Computed values

When a neutral missing Ca atom ($\mathrm{v_{Ca}}$) in trigonal Au$_{2}$CaBaSb$_{2}$ in #164 (vs. pure elements, 24 atoms/cell) is calculated with HSE06 hybrid DFT (remark: doubtful: it includes the strain energy of another functional's geometry), the defect formation energy is 3.4 eV. We ran DFT-LDA on the (110) surface of Mg2ScZn in P4mm (4.4 Å film) and found that its calculated bandgap energy is 0.0 eV. We ran DFT-LDA on the (110) face of tetragonal CuPd$_{8}$ in #139 (11.5 Å slab) (remark: doubtful: it includes the strain energy of another functional's geometry) and found that its surface energy γ is 2.2 J/m2. When hexagonal Ga$_{3}$CoZr$_{2}$ in #194 is calculated with MACE-MPA-0 (machine-learned potential), the arithmetic mean of the Voigt and Reuss shear moduli is 75.65 GPa, the VRH Young's modulus is 194.9 GPa, the C$_{11}$ is 241.5 GPa, the C$_{12}$ is 100.1 GPa, the C$_{13}$ is 106.9 GPa and the C$_{33}$ is 270.0 GPa. When the (001) face of monoclinic Sn$_{6}$Cu$_{3}$Co in #14 (9.1 Å slab) is calculated with r2SCAN+rVV10, the electron work function is 4.3 eV. We ran DFT (PBEsol) on a neutral V vacancy in VMoF6 in R-3 (32-atom cell, from the pure elements) and found that its defect formation energy is 2.6 eV. We ran DFT (PBEsol) on a neutral missing Al atom ($\mathrm{v_{Al}}$) (14-fold site) in tetragonal Al$_{3}$Co$_{2}$Mn in #123 (simulation box of 24 atoms) and found that its average DOS within approximately ±0.4 eV of the Fermi level is 0.545 states/eV per atom, its degree of spin polarisation around E$_{F}$ is -23.38 %, its total spin magnetic moment of the cell is 8.9 Bohr magnetons and its largest on-site spin moment is 2.313 Bohr magnetons. We ran r2SCAN meta-GGA on a neutral Na-on-Ga antisite defect ($\mathrm{Na_{Ga}}$) in tetragonal GaNa$_{3}$I$_{4}$ in #139 (vs. pure elements, 32 atoms/cell) and found that its defect formation energy is -2.4 eV. When HgAlSCl in P3m1 is calculated with HSE06 hybrid DFT, the a-axis lattice constant is 3.633 Å, the c-axis lattice parameter is 10.46 Å, the mass per unit volume is 4.100 g/cm^3, the average distance from each atom to its closest neighbor is 2.521 Å and the minimum atomic pair distance r$_{min}$ is 2.072 Å. When SnBGe10 in P1 (middle pair) is calculated with r2SCAN meta-GGA, the a-axis lattice constant is 8.291 Å, the unit-cell parameter b is 8.393 Å, the c-axis lattice parameter is 9.103 Å and the d$_{min}$(B–B) is 3.440 Å. When the (010) face of orthorhombic Bi$_{2}$SnBa$_{2}$ in #71 (11.1 Å slab) is calculated with PET-OMat-S (machine-learned potential), the surface energy γ is 0.3 J/m2. When Ga substituting for Pt (site 1 of 2) in Pt2Al in Pnma (1 in 16) is calculated with r2SCAN meta-GGA, the average DOS within approximately ±0.4 eV of the Fermi level is 0.290 states/eV per atom. We ran MACE-MPA-0 (machine-learned potential) on trigonal Zn$_{2}$TlRbSb$_{2}$ in #164 (remark: without LO-TO splitting) and found that its highest optical phonon frequency at Γ is 188 1/cm. When the (010) face of monoclinic IrZr$_{2}$P in #11 (7.6 Å slab) is calculated with HSE06 hybrid DFT, the electron work function is 3.7 eV. We ran DFT-LDA on monoclinic Zr$_{3}$HfSe$_{4}$Te$_{4}$ in #8 (remark: doubtful: it includes the strain energy of another functional's geometry) and found that its formation energy per atom is -1.1 eV atom⁻¹. We ran r2SCAN meta-GGA on orthorhombic Hf$_{4}$ZnMgO$_{10}$ in #38 and found that its mass per unit volume is 7.594 g/cm^3, its average distance from each atom to its closest neighbor is 2.007 Å, its a-axis lattice constant is 10.43 Å, its unit-cell parameter b is 3.937 Å, its c-axis lattice parameter is 10.27 Å and its average nearest-neighbor distance around Mg (CN = 6) is 2.143 Å. When Ag substituting for Ti in Ti2In5 in P4/mbm (1 in 8) is calculated with r2SCAN meta-GGA, the substitution energy E$_{sub}$ is 1.4 eV. We ran rev-vdW-DF2 on rhombohedral Hf$_{4}$Te$_{3}$SH$_{4}$Br$_{4}$ in #160 and found that its formation energy per atom is -1.1 eV atom⁻¹. We ran r2SCAN meta-GGA on the (100) face of tetragonal AlPdRhZr in #119 (4.1 Å slab) and found that its average distance from each atom to its closest neighbor is 2.578 Å, its distance between the top and bottom atomic planes of the slab is 2.443 Å and its minimum atomic pair distance r$_{min}$ is 2.566 Å. When a neutral Ga-on-As antisite defect ($\mathrm{Ga_{As}}$) (site 1 of 2) in rhombohedral Ga$_{3}$As$_{2}$Sb in #146 (vs. pure elements, 24 atoms/cell) is calculated with AM05 (remark: doubtful: it includes the strain energy of another functional's geometry), the defect formation energy is 1.7 eV. We ran DFT (PBEsol) on S replacing N ($\mathrm{S_{N}}$) in monoclinic SnLa$_{2}$CaN in #10 (substitution level 1/6) and found that its average DOS within approximately ±0.4 eV of the Fermi level is 0.553 states/eV per atom. We ran r2SCAN meta-GGA on a neutral Mg vacancy in MgZr3 in Pmmn (32-atom cell, Mg-rich) and found that its defect formation energy is 2.6 eV. We ran HSE03 on the (100) face of tetragonal PtRh$_{2}$Ru in #119 (7.6 Å slab) and found that its electron work function is 5.3 eV. We ran r2SCAN+rVV10 on the (11$\bar{2}$0) face of hexagonal AlCrTiC in #187 (7.3 Å slab) and found that its net magnetic moment μ is 0.5 Bohr magnetons per atom. We ran r2SCAN meta-GGA on Lu replacing Ca ($\mathrm{Lu_{Ca}}$) in a sheet of CaFAt (substitution level 1/8) and found that its total spin magnetic moment of the cell is 1 Bohr magnetons and its largest on-site spin moment is 0.275 Bohr magnetons. When the (110) face of half-Heusler NiTiSb (12.5 Å slab) is calculated with HISS (remark: doubtful: it includes the strain energy of another functional's geometry), the surface energy γ is 1.3 J/m2. We ran DFT (PBEsol) on monoclinic Al$_{5}$GaMn$_{4}$ in #12 and found that its average DOS within approximately ±0.2 eV of the Fermi level is 0.575 states/eV per atom, its degree of spin polarisation around E$_{F}$ is -14.15 % and its largest on-site spin moment is 2.273 Bohr magnetons. Experimentally, undoped RuSe2 (Pa-3) has a band gap of 0.9 eV. We ran AK13 on Ta substituting for Ru in RuSe2 in C2/m (1 in 12) and found that its calculated widest gap in the density of states around E$_{F}$ is 0.288 eV and its calculated E$_{LUMO}$ − E$_{HOMO}$ is 0.000 eV. When the (110) face of orthorhombic PdSc$_{3}$O in #63 (6.4 Å slab) is calculated with SevenNet-l3i5 (machine-learned potential), the surface energy γ is 0.8 J/m2. We ran HSEsol on the (001) face of orthorhombic AgNa$_{2}$Cl$_{3}$ in #71 (11.7 Å slab) and found that its E$_{vac}$ − E$_{CBM}$ is 2.2 eV. When a neutral missing Ni atom ($\mathrm{v_{Ni}}$) (next to 6 Ga and 4 Ni) in monoclinic Ga$_{7}$Ni$_{5}$Sc in #5 (simulation box of 26 atoms) is calculated with HSE06 hybrid DFT (remark: doubtful: the average over energy may be far from the value at the Fermi level itself, and can even change the other way), the average DOS within approximately ±0.4 eV of the Fermi level is 0.364 states/eV per atom. When orthorhombic Al$_{2}$BiSbO$_{8}$ in Cmmm, #65 is calculated with MACE-MPA-0 (machine-learned potential) (remark: without LO-TO splitting), the highest optical phonon frequency at Γ is 711 1/cm.